formula  space group  method  heat of formation [eV/atom]
CaSrBr3Cl  R3m  DFT-PBE  -2.22